[r2SCAN+rVV10] Cs₂Ce₂PuSe₆ [C2/m, no. 12]: nearest-neighbour bond length d(Pu–Se) = 2.90 Å, nearest-neighbour bond length d(Ce–Se) = 2.93 Å, nearest-neighbour bond length d(Cs–Se) = 3.62 Å
[r2SCAN+rVV10] ZnIn2Bi [R3m]: bare Drude plasma energy = 6.34 eV, minimum unscreened plasma energy over polarizations = 6.14 eV, lowest plasmon energy = 11.57 eV, −Re(ε)/Im(ε) at a wavelength of 633 nm = 0.86, opaque-surface solar absorptance α_sol = 24 %, daylight transmission at 10 nm thickness = 15 %